DFT results

CaPbS2 [R-3m, No. 166] was studied in PET-OMAD-S (machine-learned potential) (remark: without LO-TO splitting), where its highest optical phonon frequency at Γ equals 254 cm^-1. CsTlClBr [P4mm] was studied in PBE (remark: without LO-TO splitting), where its highest optical phonon frequency at Γ equals 109 cm^-1. Within SevenNet-l3i5+D3(BJ) (machine-learned potential), Cd3F2Br4 [I4/mmm, No. 139] (remark: without LO-TO splitting) is found to have a highest optical phonon frequency at Γ of 451 cm^-1. BaPbS2 [R-3m] was studied in PBEsol (remark: without LO-TO splitting), where its highest optical phonon frequency at Γ equals 232 cm^-1. ordered In0.5Ga0.5Se [P-3m1, No. 164] was studied in PBE+D3(BJ) (remark: without LO-TO splitting), where its highest optical phonon frequency at Γ equals 264 cm^-1. Within PET-OMAD-S+D3(BJ) (machine-learned potential), Zr2Sn2S5Se3 [Pm] (remark: without LO-TO splitting) is found to have a highest optical phonon frequency at Γ of 325 cm^-1. Within PET-OMat-S (machine-learned potential), Ba2SrSi6 [P-3m1, No. 164] (remark: without LO-TO splitting) is found to have a highest optical phonon frequency at Γ of 404 cm^-1. TiWGa6 [C2/m, No. 12] was studied in PBE (remark: without LO-TO splitting), where its highest optical phonon frequency at Γ equals 255 cm^-1. Within PET-OMat-S (machine-learned potential), Nb4V2C3N3 [C2/m, No. 12] (remark: without LO-TO splitting) is found to have a highest optical phonon frequency at Γ of 669 cm^-1. SnGe2Se2Te [P3m1, No. 156] was studied in PBE (remark: without LO-TO splitting), where its highest optical phonon frequency at Γ equals 179 cm^-1. Within PBE+D4, In2TeSe [R3m] (remark: without LO-TO splitting) is found to have a highest optical phonon frequency at Γ of 207 cm^-1. Within PET-OMat-S (machine-learned potential), CaBe2CS [P3m1] (remark: without LO-TO splitting) is found to have a highest optical phonon frequency at Γ of 854 cm^-1.